## KC (I41/acd), Si_C, on 1 of 16 sublattice sites
HSE06 results
substitution energy: 1.63 eV

## Zn11Sr3 (Immm)
PBEsol results
density of states within about 0.4 eV of the Fermi level: 0.411 states/eV per atom

## GeSb2Se2Te2 (R-3m)
PBEsol results
lowest optical phonon at the zone centre (negative if imaginary): 36.44 cm⁻¹

## WNb6CN6 (P3m1), Ta_Nb (site 2 of 6), 16.7% Ta-doped
PBEsol+DMFT results
largest lasting moment of a d shell in the paramagnet: 0.055 μB
largest instantaneous moment of a d shell: 1.618 μB

## CoRu5MoW (Amm2)
r2SCAN+rVV10 results
density of states within about 0.4 eV of the Fermi level: 0.858 states/eV per atom

## SnTi4Te8 (R-3m), Sb_Te (4-fold site), on 1 of 16 sublattice sites
r²SCAN results
remark: doubtful
substitution energy: 0.68 eV

## Au18Mn2Ta3Hf (I4mm)
N12 results
remark: doubtful: it includes the strain energy of another functional's geometry
energy of mixing from Hf2MnAu9 and Ta2MnAu9 in the P4/mmm structure: -0.337 meV/atom

## Al2ZnNi3 (P4/mmm)
HSE06 results
theoretical band gap: 0.00 eV

## FePtTe4 (P2/m)
HSE06 results
largest spin moment on one atom: 1.600 μB

## ZrTi4NbN6 (P2/m), neutral N vacancy (site 2 of 4), 24-atom cell, from the pure elements
LAK results
remark: doubtful: it includes the strain energy of another functional's geometry
formation energy: 2.12 eV

## WNb3Se8 (Cm)
r²SCAN results
remark: doubtful: it includes the strain energy of another functional's geometry
formation energy: -0.89 eV/atom

## Zn3AuRhIrZr3 (P3), Rh_Zr^{0}, calculated in a cell of 27 atoms
LDA results
density of states within about 0.4 eV of the Fermi level: 0.582 states/eV per atom

## ZnCd4S5 (Imm2), (010) face, 10.2 Å thick layer
PBEsol+D3(BJ) results
theoretical smallest direct gap: 1.619 eV

## InMgCa (Pnma), (100) face, 7.7 Å thick layer
HSE06 results
work function: 3.03 eV

## VNb2Si2 (P4/mbm), (101) face, 12.4 Å thick layer
HISS results
remark: doubtful: it includes the strain energy of another functional's geometry
surface energy: 2.83 J/m2

## Fe2Ir9Rh (P4/mmm), neutral Ir-on-Fe antisite, 48-atom cell
r2SCAN+rVV10 results
density of states within about 0.4 eV of the Fermi level: 0.907 states/eV per atom
spin polarisation near the Fermi level: 9.19 %
net spin moment of the cell: 21.98 μB
largest spin moment on one atom: 3.257 μB

## Ga2Al2NP3 (P3m1), (11-20) surface, 3.7 Å film
PBEsol+D3 results
remark: doubtful: it includes the strain energy of another functional's geometry
surface energy: 0.71 J/m2

## A15 V3Pd (Pm-3n)
HSE06 results
density of states within about 0.4 eV of the Fermi level: 0.895 states/eV per atom

## Ga2Zn2Cu7 (Imm2), (010) face, 5.4 Å thick layer
PBEsol results
work function: 4.46 eV

## InPd3 (Pm-3m), W_In, on 1 of 8 sublattice sites
MACE-MPA-0 (machine-learned potential) results
substitution energy: 0.72 eV

## MgTi2Ir2Co2Al (P-4m2), Cd substituting for Al, 1 in 4
N12 results
remark: doubtful: it includes the strain energy of another functional's geometry
substitution energy: 2.31 eV

## Mo2Ti2C3 (R-3m), V_Ti^{0}, 28-atom supercell, elemental reference states
PBEsol results
formation energy: 7.53 eV

## KAsF6 (potassium hexafluoroarsenate) (C2/m), (010) face, 15.4 Å thick layer
r2SCAN+D4 results
surface energy: 0.14 J/m2

## ZnBa2PAs (P21/m)
PBEsol results
mean distance from P to its nearest neighbour: 2.269 Å